{"compound": "orthorhombic HfO8SiTi2", "space_group": "Cmm2", "system": "neutral Ti-on-Hf antisite (TiHf), 48-atom cell, from the pure elements", "method": "HSE06", "remark": "doubtful", "energy of formation [eV]": 0.91}
{"compound": "tetragonal cesium strontium trifluoride (CsSrF3)", "space_group": "P4/mbm", "system": "neutral Sr-on-Cs antisite (SrCs), 40-atom cell, from the pure elements", "method": "HSE06", "remark": "doubtful: it includes the strain energy of another functional's geometry", "energy of formation [eV]": 1.35}